Simulation summary

crystal, system, functional, remark, "Et − Ev (+2/0), a-InGaZnO₄ [eV]"
O vacancy with added S near the amorphous SiO₂/amorphous InGaZnO₄ interface, at a depth of 0.8 Å in amorphous InGaZnO₄ from interface 1, TASK, one site in one model; the glass itself may hold the carrier; the same calculation in HSE06 missed its lab check, 0.74